Calculations on an O interstitial near the HfO2/GaN(0001) interface (depth 4.4 Å in a-HfO2 from interface 2 (N-face GaN (000-1) against HfO2), coordinated by 3 Hf and 1 O at q = 0, by 4 Hf at q = -2) with TASK (remark: one site in one model; includes a wider rearrangement of the stack; not converged with the cell's size; the same calculation in HSE06 missed its lab check) yield an energy of the 0/-2 transition level relative to the valence-band edge of GaN of 0.45 eV.

Calculations on an In atom (bonded to 6 O; 3.25 Å from the defect) at an O vacancy (charge +2; the missing O was bonded to 2 In and 2 Zn; nearest metals In at 2.1 Å, Zn at 2.4 Å, In at 2.6 Å, Zn at 2.8 Å and Zn at 2.8 Å) in amorphous In-Ga-Zn oxide (In:Ga:Zn = 5:1:3) with LAK on r2SCAN geometries (remark: such values missed their lab check, which had only other elements; a learned potential made the glass; includes a lasting rearrangement of the glass) yield a ¹¹⁵In C_Q of -170 MHz.

With r2SCAN with HSE06 band edges, we obtain for Cu on Zr's site in ZrSiO4 in I41/amd (remark: this method missed its lab check on levels) a ZPL energy for electron capture by the -1 charge state of 4.34 eV, a relaxation energy for electron capture in charge state -1 of 0.93 eV, an average phonon energy ⟨ħω⟩ for electron trapping at a defect of charge -1 of 71 meV, a lower bound to the Huang-Rhys S factor for electron capture at a centre in charge state -1 of 13.0, a classical barrier for nonradiative electron capture in the -1 charge state of 3.16 eV and an emission bandwidth at 300 K for electron capture by a center of charge -1 of 0.64 eV.

Calculations on an O dangling bond (backed by one Si) with added F near the interface of SiO2 on Si(001) (model 2) (in the amorphous SiO2, 3.8 Å away from interface 2) with HSE06 (remark: one site in one model; the passivant doesn't stay bonded at the defect; the defect moves or rebonds away from this site; its depth differs with its charge) yield a net spin moment, q = -1 of 1 Bohr magnetons, a shortest bond length of the F atom, to Si, charge state -1 of 1.589 angstrom, an IAO partial charge on F (charge state -1) of -0.52 e and a Hirshfeld spin moment of the Si atom carrying the most spin, charge state -1 of 0.31 Bohr magnetons.

Calculations on planar-constrained hexagonal h-BeO with 41.7% of the cations replaced by Zn (zero external stress, random alloy modelled by one Be28Zn20O48 SQS) with LDA (remark: not checked against measurements) yield an energy relative to the wurtzite phase of 269.2 meV per formula unit.

Calculations on interstitial O near the interface of amorphous Al2O3 on amorphous In3GaZn2O8 (2.4 Å into the amorphous In3GaZn2O8 from interface 1, bonded to 2 Ga + 1 O at charge +2, bonded to 2 Ga + 1 Zn at charge -2) with HSE06 (remark: one site in one model; its depth differs with its charge) yield a net spin moment, q = -2 of 0.00 Bohr magnetons, a shortest bond length of the O atom, to Ga, charge state -2 of 1.836 angstrom and an IAO partial charge on O (charge state -2) of -0.93 e.

With r2SCAN+rVV10//rev-vdW-DF2, we obtain for the reaction AlCl* → Al* + Cl* on Al/Rh-terminated RhAl(110) precovered with 5.9 Cl per nm² (lateral cell area: 1.01 nm²) (remark: the same calculation in rev-vdW-DF2 missed its lab check on clean surfaces' barriers; an adsorbed state may be short-lived; only an estimate, as no saddle converged) an E_a from the adsorbed reactant of 1.60 eV and a reverse barrier referenced to the products adsorbed separately of 0.15 eV.

Calculations on Nb_Al in gallium aluminum nitride (GaAl7N8) in Cm (ordered alloy, Wyckoff position 4b, coordinated by 4 N at an average distance of 1.89 Å) with r²SCAN yield a closest niobium–nitrogen distance, charge state +1 of 1.98 angstrom, an off-centre displacement of the Nb atom at charge +1 of 0.14 angstrom, a closest niobium–nitrogen distance, charge state 0 of 2.06 angstrom, an off-centre displacement of the Nb atom at charge 0 of 0.26 angstrom, a closest niobium–nitrogen distance, charge state -1 of 2.07 angstrom and an off-centre displacement of the Nb atom at charge -1 of 0.19 angstrom.

With PBEsol at r2SCAN's lattice, we obtain for Sc_Ga–N_i in gallium nitride (GaN) (charge +2, Cs symmetry, local vibrational mode: the 2nd highest of 3, in a phonon gap) (remark: its lab check passed, but had no case like this) a wave number within the harmonic approximation of 463 cm-1.

Calculations on Ga_Zr–Sc_Zr in monoclinic ZrO2 (charge -1, spin 1/2, about C1 symmetry, nucleus: Zr with 7 O at 2.05 to 2.27 Å, 3.68 Å from the atom with the most spin) with PBEsol on HSE06 geometries (remark: this charge is never the stable one; the isotropic part lacks core polarization) yield a ⁹¹Zr dipolar hyperfine term T (A∥ = a_iso + 2T) of -0.12 MHz.

With PBEsol ΔSCF on r2SCAN+rVV10 geometries, we obtain for a Si atom (bonded to 2 N and 2 C) of intact adsorbed SiMe2(NMe2)2 on clean Cu(100) (adsorption density 0.99 nm⁻²) (remark: not checked against measurements; the hole is probably overscreened in this small cell) a core-level Si 2p3/2 binding-energy shift (relative to Si bonded to 2 N and 2 C in gaseous SiMe2(NMe2)2, after adding the adsorbate-free surface's work function) of 0.60 eV.

With r²SCAN, we obtain for cleavage on the (100) plane of ZrSi2 in Cmcm (C49 structure, axes c < a < b, a cut that shares one atomic plane's atoms between the two sides, with 1 Zr and 1 Si per cell outermost on one side and 1 Zr and 3 Si per cell on the other) (remark: this cut was chosen for its relaxed work, and a flat one may break fewer bonds) a bonds cut per unit area of the cleavage plane of 36.7 per nm².

Calculations on NH3(ad) → NH2(ad) + H(ad) on EtCp/Mo(110) (EtCp precoverage 2.3 × 10¹⁴ cm⁻²) (lateral cell area: 1.75 nm²) with r2SCAN+rVV10//rev-vdW-DF2 (remark: not checked against measurements) yield a ΔE_rxn (species adsorbed separately) of -1.26 eV.

With LAK on r2SCAN geometries, we obtain for In2O3:Ge (Ia-3, [Ge] = 4.8×10²⁰ cm⁻³, 1.56% of In sites) (ordered array of neutral impurities, 6 nearest-neighbor O, pure host's r2SCAN lattice, local symmetry -3, spin-orbit coupling neglected) (remark: not checked against measurements; another form is close in energy, and other methods may prefer it) a Fermi energy referenced to the CBM (RBA, dopant-free host, same electron density) of 0.813 eV and a D(E_F) for rigid bands of the pure host at matched electron density of 1.1e+21 per eV per cm³.

Calculations on an F atom (bonded to Ga of the surface; accepting an H bond from O) of reacted HF (split into F (on Ga) and H2O (with OH from the slab, with no bond to the surface)) on (010) β-Ga2O3 hydroxylated to 5.8 bridging and 5.8 terminal OH/nm² (adsorption density 0.73 nm⁻²) with PBEsol ΔSCF on r2SCAN+rVV10 geometries (remark: not checked against measurements; other products may be lower) yield an E_B(F 1s) − E_B(F 1s, F bonded to H in HF gas) of -4.96 eV.

Calculations on thermal ALD of Ir on Ir(211) using Ir(EtCp)(CHD) and O2 (doses: 10 Pa for 2 s then 100 Pa for 10 s, with 5 s purges, chd: 1,3-cyclohexadiene) with a mean-field microkinetic model on optB88-vdW//rev-vdW-DF2 (worse than guessing on published processes) (remark: this model missed its lab check; every site acts as a step edge in the model; the precursor already loosens a ligand as it lands; the model has no sink for the precursor's carbon, so any that stays limits growth; crowding rests on a rough rule; etching; that may be false, as this functional puts deposition too far uphill; not yet steady; the outcome rests on a by-product's vapour pressure, which is very unsure; etching may be this functional's error) yield a net Ir loading per cycle at T = 400 °C of -1.3 atoms/nm².

Calculations on a Cl atom (in Cl3Si; bonded to Si, and to W of the surface; one of 2 alike) of the adsorbed product of the step SiCl4 → SiCl3* + Cl* on clean W(110) (adsorption density 0.88 nm⁻²) with RPBE ΔSCF on r2SCAN+rVV10 geometries (remark: not checked against measurements; the product may have lower forms) yield a BE(Cl 2p3/2) + Φ(adsorbate-free surface) − BE(Cl 2p3/2, Cl bonded to Si in SiCl4 gas) of -2.62 eV.

Calculations on the gas-phase ion-pair formation e⁻ + SnH3(NEt2) → SnH2(NEt2)⁺ + H⁻ + e⁻ with CCSD(T)//ωB97X-D3(BJ) (remark: not checked against measurements) yield a thermochemical reaction threshold ΔE(0 K) of 8.74 eV.

With r2SCAN+rVV10, we obtain for a substitutional vanadium impurity at the Cd site in wurtzite CdSe in P63mc a QTAIM charge of the V atom with the defect in the +1 charge state of 1.43 e and a QTAIM charge of the V atom with the defect in the 0 charge state of 1.26 e.

With binary-encounter-Bethe (BEB) theory on G0W0 levels//ωB97X-D3(BJ), we obtain for gaseous AlMe2(NC4H8) (name: dimethyl(pyrrolidino)aluminium) (remark: not checked against measurements) an electron-impact total ionization cross section (TICS) at 70 eV of 23.4 Å², an electron-impact total ionization cross section (TICS) at 100 eV of 22.5 Å², an electron-impact total ionization cross section (TICS) at 200 eV of 17.5 Å², an electron-impact total ionization cross section (TICS) at 500 eV of 10.1 Å² and an electron-impact total ionization cross section (TICS) at 1000 eV of 6.08 Å².

Calculations on thermal ALD of MoSi2 on Mo/Si-terminated tetragonal MoSi2(110) from MoF6, then Si2Cl6, then H2 (doses: 10 Pa for 2 s then 100 Pa for 10 s then 100 Pa for 10 s, with 5 s purges) with a mean-field microkinetic model on rev-vdW-DF2 (worse than guessing on published processes) (remark: this model missed its lab check; some by-products' volatility is assumed; saturation is unsure, as dense layers rebuild the surface; by-products leave only because the model's crowding weakens their binding; self-limited growth; the amount may depend on the film's assumed reach) yield a net Mo loading per cycle at T = 100 °C of 3.0 atoms/nm², a net Si loading per cycle at T = 100 °C of 6.0 atoms/nm², a net Mo loading per cycle at T = 200 °C of 2.1 atoms/nm², a net Si loading per cycle at T = 200 °C of 4.2 atoms/nm², a net Mo loading per cycle at T = 300 °C of 4.7 atoms/nm² and a net Si loading per cycle at T = 300 °C of 9.3 atoms/nm².

With rev-vdW-DF2, we obtain for a single substitutional Ir impurity in the surface plane of Rh(111) (remark: this method missed its lab check on pure metals) a reaction energy ΔE for host + Ir(s) → Ir-substituted host + Rh(s) of 0.05 eV and a seg. energy (ref. like site at depth 4.3 Å, negative favors this site) of 0.13 eV.

With r²SCAN, we obtain for an O atom (bonded to 2 In and 1 Ga; to 3 In and 1 Ga without the defect; 3.05 Å from the defect) at an O vacancy holding two H (charge +2; as one H on metal and a hydroxyl; the missing O was bonded to 1 In and 2 Ga; nearest metals Ga at 1.9 Å, Ga at 2.2 Å, In at 2.8 Å, In at 3.4 Å and In at 3.5 Å) in amorphous In-Ga-Zn oxide (In:Ga:Zn = 3:1:1) (remark: not checked against measurements; a learned potential made the glass; without the cell's charged background, about 0.2 eV higher per unit of positive charge; with the core hole its sign may differ) an O 1s binding energy shift in the initial-state approximation, relative to the O mean in the pristine film of -0.05 eV and a ΔE_B(O 1s, initial state) with respect to the same site in the defect-free cell of 0.21 eV.

Calculations on gaseous Ru(allyl)2(CO) (name: bis(allyl)(carbonyl)ruthenium) with binary-encounter-Bethe (BEB) theory on G0W0 levels//ωB97X-D3(BJ) (remark: not checked against measurements) yield a maximum total EI cross section of 26.2 Å² and an incident electron energy at maximum ionization cross section of 74 eV.